r²SCAN gives a (011̄2)-oriented As₂CuMg₂ surface (P3m1) an E_surf of 0.58 J/m².

VASP (PBEsol with hybrid band edges) gives 4H-SiC, doped with 10^17.8 cm⁻³ Al, grown at 2200 °C with anion share 1 and 10^−1 bar of hydrogen, annealed at 1200 °C (remark: hydrogen from H2 or its compound with the anion, whichever gives it the lower chemical potential) a log10 of the hole concentration in cm⁻³ of 15.71, a log10 of the compensating charge density in cm⁻³ of 15.05 and a chemical-potential supersaturation of -1.85 eV.

r2SCAN+rVV10 gives BiCu₃Se₄Tl₂ (P1̄) a cell volume per atom of 23.8 Å³/atom.

r²SCAN gives H₇IrMg₂ (R3̄m) a formation enthalpy of -0.18 eV/atom.